Calculated properties

monoclinic HfO2 [P21/c], Ta on Hf's site next to interstitial N, charge -3, spin 1/2, about C1 symmetry, nucleus: Hf with 7 O at 2.04 to 2.65 Å and 1 N at 2.14 Å, 3.02 Å from the atom with the most spin by r2SCAN on HSE06 geometries (remark: hardly checked against measurements for such a metal; the isotropic part lacks core polarization) -> A_iso(¹⁷⁷Hf) -16.4 MHz, ¹⁷⁷Hf dipolar HFC A_dip (A∥ = A_iso + 2A_dip) -1.13 MHz
ZrHfO4 [No. 7], W_Hf–Vac_Zr center, polar orthorhombic phase, Hf and Zr in alternate (001) planes, charge -1, spin 1/2, about C1 symmetry, nucleus: Hf with 7 O at 2.01 to 2.29 Å, 2.12 Å from the atom with the most spin by hybrid DFT (HSE06) (remark: this charge is never the stable one; the isotropic part lacks core polarization) -> A_iso(¹⁷⁷Hf) -22.6 MHz, ¹⁷⁷Hf dipolar HFC A_dip (A∥ = A_iso + 2A_dip) -0.68 MHz